First-principles data

1. CuInS2 (copper indium sulfide) (space group R3m): DFT (r2SCAN) (remark: doubtful: it includes the strain energy of another functional's geometry) total energy with respect to the I-42d structure 69.98 meV atom⁻¹
2. barium lutetium nickel oxide (Ba2LuNi3O7) (space group Pmmm): PBE+U magnetization M 0.39 μ_B/atom
3. RuCoGeAl (space group P4mm): MACE-MPA-0 (machine-learned potential) second-order elastic constant C44 89.78 GPa, Poisson's ratio (Voigt–Reuss–Hill average) 0.304, longitudinal wave speed c_L in a polycrystal 6.361 km/s, S-wave velocity of the polycrystalline material 3.374 km/s, Debye temperature Θ_D from the average sound velocity 481.1 K
4. intermetallic BeVMn (space group Ama2), +1% isotropic strain within the (001) plane: AM05 density of states within about 0.4 eV of the Fermi energy 0.840 states/eV per atom
5. cadmium zinc selenide (CdZnSe2) (space group R3m): SevenNet-l3i5+D3(BJ) (machine-learned potential) bulk modulus 54 GPa
6. ZnI2O6 (space group P21), -1.5% biaxial strain in the (001) plane: AM05 (remark: doubtful: it relaxed to a cell whose proportions differ from the given one's by over 8%) atomic volume 13.6 Å^3/atom
7. indium gallium aluminum nitride (In3Ga2Al3N8) (space group P3m1), under uniaxial strain of +1.2% in the [11-20] direction: DFT (PBE) E(ε) − E(0) 1.184 meV atom⁻¹, uniaxial stress (tension positive) 2.514 GPa
8. barium vanadium ruthenium oxide (Ba4VRuO8) (space group P4/mmm): PBE+U maximum spin magnetic moment on a single atom 0.980 Bohr magnetons
9. barium calcium titanium oxide (BaCaTi2O6) (space group P4mm): PW91 Hill Young's modulus E_H 96.96 GPa, second-order elastic constant C11 303.4 GPa, second-order elastic constant C12 73.22 GPa, second-order elastic constant C13 69.31 GPa, second-order elastic constant C33 75.82 GPa
10. TaNbC2 (space group Pmm2): optB88-vdW atomic volume 11.7 Å^3/atom
11. tantalum molybdenum arsenide (TaMo3As4) (space group Cmc21), +6.75% shear deformation between [001] and [010]: PET-MAD-S 1.6 (machine-learned potential) E(ε) − E(0) 26.54 meV atom⁻¹, shear stress τ 7.690 GPa
12. TiTaCu6 (space group Pmm2): AM05 atomic volume 12.5 Å^3/atom
13. CdPbSeTe (space group P3m1): DFT (PBE) theoretical smallest valence-to-conduction band gap at the same k-point 1.107 eV
14. CaF2-type cobalt disilicide, +1.5% isotropic strain within the (001) plane: GFN1-xTB (tight binding) (remark: without LO-TO splitting) maximum zone-center phonon frequency (no LO-TO splitting) 333 1/cm
15. Pt4Pd3NiSi8 (space group Pm): MACE-MPA-0 (machine-learned potential) (remark: without LO-TO splitting) maximum zone-center phonon frequency (no LO-TO splitting) 374 1/cm
16. lead copper telluride (PbCuTe2) (space group P4/mmm): MACE-MPA-0 (machine-learned potential) shear modulus (VRH average) 15.80 GPa, Hill Young's modulus E_H 42.29 GPa, second-order elastic constant C11 65.54 GPa, second-order elastic constant C12 45.09 GPa, second-order elastic constant C13 24.92 GPa, second-order elastic constant C33 71.91 GPa